Calculated properties

a tetragonal BaCaSb(001) slab (P4/nmm, #129) (17.6 Å film) was studied in r2SCAN+SOC, where its surface energy σ equals 0.3 J/m^2.
Ba_{La} (next to 10 Mg and 3 Pd) in orthorhombic Mg4La2PtPd (Amm2, #38) (1 in 6) was studied in OFR2 (remark: doubtful: it includes the strain energy of another functional's geometry), where its substitutional energy equals 0.7 eV.
tetragonal NbVB2 (I41md, #109) was studied in r²SCAN, where its DOS near EF (about ±0.4 eV) equals 0.312 states/eV per atom and its excess enthalpy over a mechanical mixture of I41/amd VB and I41/amd NbB equals 51.91 meV per atom.
Neutral Va_{Zn} (site 1 of 2) in monoclinic Zn2SnAs3 (Cc, #9) (36-atom cell) was studied in r2SCAN+rVV10, where its DOS near EF (about ±0.4 eV) equals 0.248 states/eV per atom.